We ran r2SCAN meta-GGA on the (0001) facet of CF2Ho2 in P-3m1, #164 (F termination above Ho) and found that its surface energy is 0.4 J/m2.
When the (001) facet of tricopper silicide in I4/mmm, #139 (2 Cu termination above CuSi) is calculated with r2SCAN meta-GGA, the work function is 4.6 eV.
When a configurationally random alloy of CoPdMnAl in Fm-3m, #225 is calculated with r2SCAN meta-GGA, the formation energy is -0.5 eV/atom.
When the (31-1) facet of Ba2O8Sn3 in C2/m, #12 (O termination above O and Sn) is calculated with r2SCAN meta-GGA, the tensile surface stress averaged over directions is 0.4 N/m.